Calculated properties

Task: estimate the B3LYP result for the cesium terbium cadmium selenide CsTbCdSe3 in Cmcm (on the r2SCAN+rVV10 structure) (remark: 4f levels left out).
Answer: computed Eg (direct) 3.43 eV
In the lab, it shows a band gap of 2.6 eV (single crystal, (001) face).